compound  space group  case  theory  remark  result
amorphous Ga-Zn oxide (Ga:Zn = 1:5)  -  Zn atom (bonded to 4 O; 2.67 Å from the defect) at interstitial H (charge +1; as a hydroxyl; nearest metals Zn at 2.5 Å, Zn at 2.6 Å, Zn at 2.6 Å, Zn at 2.7 Å and Zn at 2.7 Å)  r²SCAN  not checked against measurements; a learned potential made the glass; includes a lasting rearrangement of the glass; without the cell's charged background, about 0.2 eV higher per unit of positive charge; with the core hole its sign may differ  initial-state Zn 1s binding-energy shift (relative to its element's mean in the defect-free film) 0.33 eV; initial-state Zn 1s binding-energy shift (relative to the same atom without the defect) -0.03 eV
tetragonal ordered In0.5Al0.5P  #115  C interstitial (C_i)  DD-RSH-CAM  a lower state may be missing; this method missed its lab check  transition level above valence band (+1/0) 1.21 eV; transition level below conduction band (+1/0) 1.16 eV; transition level above valence band (0/-1) 1.53 eV; transition level below conduction band (0/-1) 0.85 eV
beta-Ga2O3  C2/m  Hg on Ga's site, charge 0, spin 1/2, on the Ga site with 6 O at a mean 2.00 Å, about C1 symmetry, nucleus: Ga with 6 O at 1.94 to 2.04 Å, 3.13 Å from the atom with the most spin  HSE  the isotropic part lacks core polarization  principal ⁶⁹Ga hyperfine value (smallest in size) -22.8 MHz; principal ⁶⁹Ga hyperfine value (middle in size) -22.8 MHz; principal ⁶⁹Ga hyperfine value (largest in size) -23.7 MHz
amorphous SiO2 with OSiMe3 and OH coverages of 2.1 and 2.1 nm⁻² respectively  -  one impact of a neutral 50 eV Ar atom, θi = 0°, aimed at a spot 0.1 Å from the highest-lying Si atom, trajectory line 1.55 Å from H lying 1.8 Å above the top and 1.67 Å from H lying 1.9 Å above the top, T = 0 K, depth counted down from the host's highest atom, negative above it  r2SCAN molecular dynamics  one trajectory, not a mean; a learned potential made the glass  distance from the projectile to its nearest atom (at 24.6 fs) 1.41 Å; distance from the projectile to its nearest atom (at 51.1 fs) 2.97 Å; distance from the projectile to its nearest atom (at 74.4 fs) 3.27 Å